Simulation summary

gaseous Pt(CO)3(PMe3), name: tricarbonyl(trimethylphosphine)platinum
functional: ωB97X-D3(BJ)
zero-point energy: 3.781 eV

gaseous Y(NCO)3, name: tris(isocyanato)yttrium
functional: ωB97X-D3(BJ)
zero-point energy: 1.060 eV

gaseous Mg(EtCp)(NH2)⁻, doublet, anion of: amido(ethylcyclopentadienyl)magnesium
functional: ωB97X-D3(BJ)
remark: the ion is at best metastable
zero-point energy: 4.447 eV

gaseous NbF5(NMe3), name: pentafluoro(trimethylamine)niobium
functional: ωB97X-D3(BJ)
zero-point energy: 3.723 eV